DFT results

GaPtLaN [P4/nmm], +1.2% uniaxial strain along [100] by r2SCAN meta-GGA -> DOS within ~0.2 eV of EF 0.307 states/eV per atom, strain energy 0.701 meV/atom, axial stress under uniaxial loading (tensile positive) 1.103 GPa
TiMo₂Se₆ [P3̄1m], on the lattice of Zr2TiSe6 by r²SCAN+rVV10 -> DOS within ~0.2 eV of EF 0.572 states/eV per atom, spin polarisation near the Fermi level 97.25 %, max. atomic spin moment ms 1.884 μ_B